Crystal; Space group; Case; Functional; Remark; Result; experiment
LiZrNO; P-6m2; -; LDA; -; volume 11.7 Å³/atom; -
Pb3S2Se; P-3m1; -; PET-MAD-S 1.6 (machine-learned potential); -; bulk modulus 53 GPa; -
TePI; P3m1; -; PET-OMat-S+D3(BJ) (machine-learned potential); -; highest zone-centre vibration of the computed cell 322.2 cm⁻¹; -
NiCuAg3; Cm; at 4 GPa; r²SCAN; without LO-TO splitting; top optical phonon 210 cm-1; -
YZrN2; R-3m; -; r²SCAN; -; computed band gap 0.00 eV; -
Ta3Ag; Cmmm; -; EAM (force field); doubtful: it relaxed to a cell whose proportions differ from the given one's by over 8%; volume 18.2 Å³/atom; -
YTi2TaO8; I-4m2; -; r²SCAN; -; mean electron mass 1.09 m_e; -
CoIrSi4; R-3m; -; r2SCAN+SOC; -; computed band gap 0.00 eV; -
VPd2Au; P4/mmm; -1.5% uniaxial strain along [100]; r²SCAN; doubtful; energy relative to the unstrained cell 2.637 meV/atom; -
ZrTiO4; I-4m2; -; GGA-PBEsol; -; "lowest optical phonon at the zone centre (negative if imaginary) -143.8 cm⁻¹; mean electronic relative permittivity 5.579; long-wavelength refractive index (mean over directions) 2.362; birefringence (extraordinary less ordinary index) -0.150"; ZrTiO4 (Pbcn): refractive index = 2.2 (film, at 500 nm)
RbLiMgSe2; I-4m2; -; GGA-PBEsol; -; elastic Debye temperature 220.8 K; -
InAlBP3; Cm; +2.4% uniaxial strain along [010]; r²SCAN; -; computed band gap 0.85 eV; -
Zr2S3Te; P3m1; -; rVV10; -; bulk modulus 35 GPa; -
Rb2CdZnSb2; P-6m2; -; LAK; -; energy of formation -0.51 eV/atom; -
Pb3SSe2; P-3m1; -; LDA; -; energy of formation -0.55 eV/atom; -
CaAl2Cu4; I4/mmm; -; LDA; -; volume 14.2 Å³/atom; -